Calculated properties

When RuCu2Al3 in P-3m1 is calculated with r²SCAN, the volume is 13.0 Å³ per atom.